Task: estimate the PET-MAD-S 1.6 (machine-learned potential) result for InAl3As2Bi2 (space group #156) (remark: without LO-TO splitting).
Answer: ω_max(Γ) 355 cm^-1

Task: estimate the LDA+U result for ScCuOSe (space group #166).
Answer: calculated lowest direct bandgap 1.294 eV

Task: estimate the HSE06 result for InAl3Sb3As (space group #156).
Answer: volume 29 A^3/atom

Q: What does rVV10 give for C4H7N3S2 (space group #14) (remark: doubtful: the cells may differ in a second way, such as a distortion that only some of them made, so their differences needn't come from the stated change)?
A: The mh* (harmonic average over directions) is 1.140 m0.